With r2SCAN, we obtain for BeAl$_{2}$SiN$_{4}$ [C222$_{1}$] a D$_{calc}$ of 3.15 g cm⁻³, a formation energy ΔE$_{cp}$ relative to the most competing phases of 53 meV atom⁻¹ and a cohesive energy per atom of 5.81 eV per atom.
Calculations on MgSn2Te4 [R-3m] with r²SCAN+rVV10 yield a D$_{calc}$ of 6.02 g cm⁻³, a formation energy ΔE$_{cp}$ relative to the most competing phases of 34 meV atom⁻¹, a cohesive energy per atom of 3.12 eV per atom and a DOS at E$_{F}$ of 0.38 per eV per atom.
Calculations on MgBe3Se4 [Amm2] with HSE06 yield a theoretical band gap of 3.41 eV.
Calculations on Ba$_{3}$ZrTi$_{2}$N$_{6}$ (barium zirconium titanium nitride) [Pmmn] with r2SCAN yield a formation energy per atom of -1.52 eV per atom.